Calculated properties

## BaI4 (P-1, No. 2), (100) slab, 5.7 Å slab
r2SCAN+D3(BJ)-ATM results
remark: doubtful: it includes the strain energy of another functional's geometry
γ_surf: 0.19 J/m2

## Be6NiZn (R-3m), (11-20) surface, 7.3 Å film
r2SCAN meta-GGA results
E_vac − E_F: 5.01 eV

## CaMgSi2P4 (I-4, No. 82)
optB88-vdW results
effective mass of electrons: 0.26 m₀

## Sr2MnTe2F2 (P-4m2, No. 115)
mBEEF results
maximum local spin moment: 4.341 Bohr magnetons